r2SCAN predicts that Pt4PdSb2 (P4/mmm) has a plasma frequency ω_p of 4.90 eV, an RMS Fermi velocity of 6.00 ×10⁵ m/s, a product of electrical resistivity ρ and carrier mean free path λ of 13.0 ×10⁻¹⁶ Ω m², a smallest principal plasma frequency of 4.54 eV, a maximum plasma frequency of 5.54 eV and a best-axis ρλ of 10.5 ×10⁻¹⁶ Ω m².
r2SCAN gives In4AuPdEu2 (Amm2) a volume of 24.1 Å³ per atom.
r2SCAN gives AlZn8Sc3 (R3m) a Sc 3d contribution to N(E_F) in states per eV per Sc atom of 1.25, a Zn 3d contribution to N(E_F) in states per eV per Zn atom of 0.013 and an Al 3p contribution to N(E_F) in states per eV per Al atom of 0.25.
r2SCAN+rVV10 predicts that C20H26N4NiO8 (P-1) has a n(C 2p) per atom summed over filled states of 2.7, a band center ε_2p − E_VBM of occupied C states of -6.14 eV, a n(O 2p) per atom summed over filled states of 4.5 and a band center ε_2p − E_VBM of occupied O states of -5.16 eV.
r2SCAN predicts that Zn2Hf (P-62m) has a N(E_F) with SOC of 0.17 per eV per atom and a cohesion energy calculated with SO coupling of 3.28 eV per atom.
r2SCAN predicts that Cu3SmBa2O6 (P4/mmm) has a total magnetization excluding 4f moments of 0.00 μB per formula unit.
r2SCAN+rVV10 gives C13H6CrO5 (P-1) an E_f of -0.29 eV per atom.
r2SCAN predicts that Sn5Ir4Ba2 (Cmcm) has a mean Bader charge on barium atoms of 1.28 e, a mean Bader charge on iridium atoms of -1.14 e and a mean Bader charge on tin atoms of 0.40 e.